According to transition-state theory on rev-vdW-DF2//r²SCAN+rVV10, the reaction [C4H9S]* + HfCl4 → Cl* + [C4H9S]HfCl3 at a full inhibitor layer of butanethiol (bound by BuSH + OH* → C4H9S* + H2O; 5.2 per nm²) on amorphous InGaZnO4 with 6.9 OH per nm² (1.16 nm² cell, gas at 10 Pa) (remark: not checked against measurements; in the adsorbed product the ligand only bridges to the surface; one patch of a glass that a learned potential made; the separated products may be too high; the slab has a lower form; with estimated vibrations) has an Arrhenius activation energy for product desorption into the gas phase at 250 °C of 1.12 eV and a log10[k_des(product) (s⁻¹)] at 250 °C of 10.7.

At the r²SCAN+rVV10 level, the reaction Hf(OtBu)4 → C16H35HfO4* + H* (by C-H scission; Hf(OtBu)4 = tetrakis(tert-butoxo)hafnium) at a full inhibitor layer of 3-hexyne (bound by hexyne → C6H9* + ½ H2; 3.2 per nm²), less one molecule per cell, on bare Ru(0001) (1.57 nm² cell) shows a d(C–H) of the reacting pair at the TS of 1.61 Å, a d(H–Ru) of the reacting pair at the TS of 1.75 Å and a d(C–Ru) of the reacting pair at the TS of 2.30 Å.

At the r²SCAN + Landauer transport level, interstitial oxygen in the asymmetric (-5 -3 4)/(-3 2 1) boundary with 31° misorientation in θ-phase CuAl2 (stability rank 2 (of 88 sites, from the most stable down) by ML interatomic potential, 0.91 solute atoms per nm² of area) (remark: this method missed its lab check on pure metals' clean boundaries) shows an additional specific resistance due to the solute of 0.061 fΩ m², a Sharvin-corrected specific resistance of 1.06 fΩ m², a R̄ (incident from (-5 -3 4) grain) of 50.9 %, a R̄ (incident from (-3 2 1) grain) of 49.3 % and an area-normalised Landauer conductance, G/A of 0.4726 ×10¹⁵ S/m².

At the r²SCAN+rVV10//rev-vdW-DF2 level, the SiI3N(CH3)2* → N(CH3)2* + SiI3* step on the Si-terminated ZrSi2(021) slab (bulk axes ordered c < a < b) (remark: not checked against measurements) shows a reaction energy for separately adsorbed reactants and products of -1.50 eV.

According to harmonic transition-state theory on RPBE//rev-vdW-DF2, the reaction Ir(acac)3* → Ir(acac)2* + acac* on Ir(111) precovered with 1.2 acac per nm² (1.61 nm² cell, acac: acetylacetonate) (remark: the barrier may be far too high, as the path may not begin at the reactant's lowest pose; any barrier to entering the layer is left out; DFT didn't follow the whole path; may be too fast, as any rise to the separated fragments isn't counted) has a log10 of the probability of reaction per impinging gas molecule at 300 °C, provided the layer does not block it of -46.1.

At the r²SCAN with HSE06 band edges level, Pb on Zr's site in HfZrO4 [P-1] (an ordered alloy) shows a zero-phonon line for hole capture in charge state -2 of 2.96 eV, a lattice relaxation energy for hole capture by the -2 charge state of 0.84 eV, a mean energy of the phonons coupled to hole capture by a centre of charge -2 of 64 meV, a lower limit of the Huang-Rhys parameter for hole capture at q = -2 of 13.2, a classical hole capture barrier (q = -2) of 1.34 eV and a luminescence band width at 300 K for capture of a hole by the defect with charge -2 of 0.59 eV.

At the LAK on r²SCAN geometries level, SiGe (F-43m) with Bi on 1.56% of the Ge sites (3.7×10²⁰ cm⁻³) (ordered alloy, periodic array of neutral dopants, at the undoped r2SCAN lattice, no spin-orbit coupling) (remark: not checked against measurements) shows an E_F relative to the CB edge (undoped host, equal number of excess electrons, jellium countercharge) of 0.145 eV.

At the harmonic transition-state theory on rev-vdW-DF2 level, the reaction Ti(N(CH3)2)4* + H* → Ti(N(CH3)2)3* + HN(CH3)2* on Al-terminated γ-TiAl(110) (remark: this method missed its lab check on barriers; a lower path, on which other bonds change too, may exist) shows a log10 of the forward reaction rate per site in s⁻¹ at unit coverages and 200 °C of -2.7, a log10 of the forward reaction rate per site in s⁻¹ at unit coverages and 300 °C of 0.2, a log10 of the forward reaction rate per site in s⁻¹ at unit coverages and 400 °C of 2.2 and a log10 of the reverse rate constant in s⁻¹ at 300 °C, per site at unit coverages of -6.9.

According to r²SCAN-D4//ωB97X-D3(BJ), the gas-phase electron-impact dissociative ionization Ti(NCO)4 + e⁻ → NCO⁺ + Ti(NCO)3 + 2e⁻ (remark: not checked against measurements) has a thermochemical onset at 0 K of 16.09 eV.

According to ωB97M-V//PBE0-D3(BJ), the gas-phase reaction WOCl4(py) → WOCl4 + pyridine (py: pyridine) (remark: this method missed its lab check) has a bond dissociation energy at 298 K (as an enthalpy) of 98.7 kJ mol⁻¹, a Δ_rG (298 K, 1 bar) of 47 kJ mol⁻¹, a Δ_rG (500 K, 1 bar) of 11 kJ mol⁻¹ and a Δ_rG (700 K, 1 bar) of -24 kJ mol⁻¹.

At the r²SCAN+rVV10//rev-vdW-DF2 level, the fragmentation of surface-bound Ta(cyclo[CCHCHCHCH])(CO)4 into Ta(CO)4 and cyclo[CCHCHCHCH] adsorbates on silicon-terminated TaSi2(10-12) (remark: the same calculation in rev-vdW-DF2 missed its lab check; the surface itself rearranges; the barrier may be far too high, as the path may not begin at the reactant's lowest pose) shows a reaction barrier measured from the adsorbed reactant of 1.06 eV.

At the r²SCAN+rVV10 level, a free-standing (100) slab of polar orthorhombic (Pca21) ZrO2 with 8 cation layers (polar axis: c, adsorbed H2O: 2 per face, cell area: 26 Å²) (remark: not checked against measurements) shows an average bond length in cation layer 1 from the surface (averaged over both surfaces) of 2.141 Å, an average bond length in cation layer 2 from the surface (averaged over both surfaces) of 2.144 Å, an average bond length in cation layer 3 from the surface (averaged over both surfaces) of 2.146 Å and an average bond length in cation layer 4 from the surface (averaged over both surfaces) of 2.147 Å.

According to rev-vdW-DF2//r²SCAN+rVV10, an inhibitor layer of butylphosphonic acid (bound by BuPO3H2 + OH* → PC4H10O3* + H2O) on a-WO3 surface (4.1 OH nm⁻²) representing the native oxide of tungsten (slab cell with a surface area of 1.46 nm²) (remark: r2SCAN+rVV10 missed its lab check on layers' densities and losses; one more molecule would fit; one patch of a glass that a learned potential made) has an incremental reaction energy per molecule from 0.7 to 1.4 molecules per nm² of -1.00 eV and an incremental reaction energy per molecule from 1.4 to 2 molecules per nm² of -0.46 eV.

According to RPBE//r²SCAN+rVV10, the etch step *WO + *Cl → WOCl(g) (the W is an adatom, and takes Cl from the terrace) on W(110) with 3.5×10¹⁴ Cl/cm² on its terrace (A = 1.13 nm² per surface cell) (remark: not checked against measurements; the open-shell product is less sure) has a largest cumulative energy rise from any state to a later one on the reaction and desorption pathway of 5.11 eV.

At the optB88-vdW//rev-vdW-DF2 level, the step in which adsorbed Si3H8 and adsorbed Cl react to give adsorbed SiH3SiH2SiH2 and adsorbed HCl on Ni/Si-terminated NiSi(111) (remark: the same calculation in rev-vdW-DF2 missed its lab check) shows an E_TS − E_IS, with the reactants adsorbed separately as the initial state of 1.38 eV.

At the r²SCAN ΔSCF level, a Ti atom (bonded to 2 O at 2.11 to 2.48 Å and 3 Al at 2.75 to 3.00 Å; bonded to the added O; in the electrode's outer plane) at O on C's site (2.1 Å into the electrode from the electrode's outer plane) in a stack of monoclinic HfO2(001) slab confined between the (001) faces of two Ti3AlC electrodes (remark: atoms' shifts narrowly missed their lab check; one small model of the interface; the stack's own moments are left out) shows a change in the same atom's Ti 2p binding energy on introducing the defect of -0.18 eV.

According to HSE06 on r²SCAN+rVV10 geometries, Hf0.5Zr0.5O2 in the polar orthorhombic Pca2_1 phase ((111) epitaxial film, +3% biaxial strain, alloy modeled by one Hf16Zr16O64 SQS) (remark: not checked against measurements) has a theoretical band gap of 5.65 eV.

At the r²SCAN+rVV10 level, the etch step CHF3(g) → CHF2 (on 1 Pt) + F (on 1 Pt) (CHF3 breaking its C-F bond) on clean (111) surface of platinum (A = 1.07 nm² per surface cell) (remark: its electronic state is in doubt) shows a fluorine-carbon distance in the transition-state geometry, for the bond that breaks of 2.09 Å and a lower bound on the imaginary-mode wavenumber of the transition state of 514 cm-1.

According to r2SCAN, an In atom (bonded to 4 O and 1 H; to 5 O without the defect; 1.90 Å from the defect) at an O vacancy holding two H (charge +2; as one H on metal and a hydroxyl; the missing O was bonded to 2 In and 2 Zn; nearest metals Zn at 1.8 Å, In at 2.1 Å, In at 2.4 Å, Zn at 3.0 Å and Ga at 3.4 Å) in amorphous 1:1:2 indium-gallium-zinc oxide (remark: such values missed their lab check, which had only other elements; a learned potential made the glass) has a ¹¹⁵In quadrupolar coupling constant C_Q of 164 MHz and a quadrupolar asymmetry parameter η_Q of 0.79.

At the rev-vdW-DF2 level, Nb_W in free-standing monolayer 2H-WSe2 under 4% biaxial tensile strain (remark: a lower bound, as the guest's own compounds aren't counted; not checked against measurements) shows a defect formation energy in the neutral charge state, W-rich limit, bulk bcc Nb as the Nb reservoir of -1.11 eV and a defect formation energy in the neutral charge state, Se-rich limit, bulk bcc Nb as the Nb reservoir of -2.46 eV.

According to optB88-vdW//rev-vdW-DF2, the elementary step Ta(NH)Br2(ad) → TaBr2(ad) + NH(ad) on ε-TaN(10-11) terminated by N atoms (remark: this method puts whole depositions too far uphill) has a reaction energy for separately adsorbed reactants and products of 0.56 eV.

According to LAK on r²SCAN geometries, a Ga atom (neighbours O at 1.83, 1.83 and 1.83 Å; nearest metal In at 3.06 Å; 2.01 Å from the defect) at an O vacancy (charge +1; the missing O was bonded to 1 In, 2 Ga and 1 Zn; nearest metals In at 2.0 Å, Ga at 2.0 Å, Zn at 2.5 Å, Ga at 2.5 Å and Ga at 3.5 Å) in amorphous In-Ga-Zn oxide (In:Ga:Zn = 3:2:1) (remark: a learned potential made the glass; this form is never the stable one in HSE06) has a s-like net spin within the atom's PAW radius of 0.034 electrons, an α minus β p-electron population in the atom's PAW sphere of 0.067 electrons and a local d spin magnetization in the PAW sphere of 0.014 electrons.

At the PBEsol (partly with r²SCAN force constants) + T-matrix and Boltzmann transport level, Mn on the Al site (Mn_Al) in wurtzite aluminium nitride (neutral charge state, spin moment 4 μ_B, defect density 1×10²⁰ cm⁻³, orientationally averaged) (remark: the same calculation in r2SCAN missed its lab check; leaves out scattering by the defect's spin or reorientation; sensitive to a small gap between the defect's levels) shows a κ_ph at T = 200 K of 175 W/mK, a κ_ph at T = 400 K of 99.8 W/mK and a κ_ph at T = 600 K of 71.8 W/mK.

At the HSE06 on r²SCAN+rVV10 geometries level, polar Pca2₁ Hf0.5Zr0.5O2 containing Ga on 6.25% of cation sites together with compensating O-site vacancies on 1.56% of O sites ((001) thin film, in-plane biaxial strain +1%, one Hf15Zr15Ga2O63 quasirandom supercell, homogeneous ferroelectric switching along the Pbcm path in which O²⁻ penetrates the cation planes) (remark: not checked against measurements) shows a transition-state energy for polarization switching, relative to the initial polar state of 185.7 meV per formula unit.